[r²SCAN+rVV10] SrAl₂Te₂Se₂ [Cccm, orthorhombic]: rms displacement along one axis at 0 K (Sr) = 0.052 Å, rms displacement along one axis at 0 K (Al) = 0.054 Å, rms displacement along one axis at 0 K (Te) = 0.041 Å, rms displacement along one axis at 0 K (Se) = 0.047 Å
[r2SCAN] tetragonal chalcocite (Cu₂S): rms displacement along one axis at 0 K (Cu) = 0.051 Å, rms displacement along one axis at 0 K (S) = 0.050 Å
[r2SCAN] β-FeP₄ [C2/c, monoclinic]: rms displacement along one axis at 0 K (Fe) = 0.034 Å, rms displacement along one axis at 0 K (P) = 0.042 Å
[r2SCAN] silver tin fluoride (Ag₂SnF₇) [C2/c, monoclinic]: rms displacement along one axis at 0 K (Ag) = 0.044 Å, rms displacement along one axis at 0 K (Sn) = 0.035 Å, rms displacement along one axis at 0 K (F) = 0.069 Å
[r2SCAN] Y₃SbO₃ [C2/m, monoclinic]: rms displacement along one axis at 0 K (Y) = 0.038 Å, rms displacement along one axis at 0 K (Sb) = 0.037 Å, rms displacement along one axis at 0 K (O) = 0.058 Å
[r2SCAN] SbO(AsO4) [P212121]: rms displacement along one axis at 0 K (Sb) = 0.030 Å, rms displacement along one axis at 0 K (As) = 0.035 Å, rms displacement along one axis at 0 K (O) = 0.058 Å
[r²SCAN+rVV10] CsGdMnSe3 [Cmcm]: rms displacement along one axis at 0 K (Cs) = 0.050 Å, rms displacement along one axis at 0 K (Gd) = 0.037 Å, rms displacement along one axis at 0 K (Mn) = 0.049 Å, rms displacement along one axis at 0 K (Se) = 0.045 Å
[r2SCAN] lithium oxide (Li₂O₂) [C2/m, monoclinic]: rms displacement along one axis at 0 K (Li) = 0.081 Å, rms displacement along one axis at 0 K (O) = 0.061 Å
[r2SCAN] lanthanum aluminum nitride (La₂AlN₃) [C2/c, monoclinic]: rms displacement along one axis at 0 K (La) = 0.034 Å, rms displacement along one axis at 0 K (Al) = 0.042 Å, rms displacement along one axis at 0 K (N) = 0.060 Å
[r2SCAN] LaRh3 [R-3m]: rms displacement along one axis at 0 K (La) = 0.038 Å, rms displacement along one axis at 0 K (Rh) = 0.039 Å
[r²SCAN+rVV10] strontium lanthanum gold telluride (SrLaAuTe₃) [Pnma, orthorhombic]: rms displacement along one axis at 0 K (Sr) = 0.050 Å, rms displacement along one axis at 0 K (La) = 0.039 Å, rms displacement along one axis at 0 K (Au) = 0.048 Å, rms displacement along one axis at 0 K (Te) = 0.041 Å
[r2SCAN] barium calcium iridium oxide (Ba₃CaIrO₆) [R3̄c, rhombohedral]: rms displacement along one axis at 0 K (Ba) = 0.036 Å, rms displacement along one axis at 0 K (Ca) = 0.045 Å, rms displacement along one axis at 0 K (Ir) = 0.027 Å, rms displacement along one axis at 0 K (O) = 0.059 Å
[r²SCAN+rVV10] BaP₄Te₂ [Pnma, orthorhombic]: rms displacement along one axis at 0 K (Ba) = 0.043 Å, rms displacement along one axis at 0 K (P) = 0.050 Å, rms displacement along one axis at 0 K (Te) = 0.043 Å
[r2SCAN] CdCN2 [R-3m]: rms displacement along one axis at 0 K (Cd) = 0.040 Å, rms displacement along one axis at 0 K (C) = 0.058 Å, rms displacement along one axis at 0 K (N) = 0.064 Å
[r2SCAN] cubic BaF₂ [Fm3̄m, cubic]: rms displacement along one axis at 0 K (Ba) = 0.037 Å, rms displacement along one axis at 0 K (F) = 0.067 Å
[r2SCAN] Sr2EuCu2GaO7 [Ima2]: rms displacement along one axis at 0 K (Sr) = 0.041 Å, rms displacement along one axis at 0 K (Eu) = 0.031 Å, rms displacement along one axis at 0 K (Cu) = 0.039 Å, rms displacement along one axis at 0 K (Ga) = 0.038 Å, rms displacement along one axis at 0 K (O) = 0.059 Å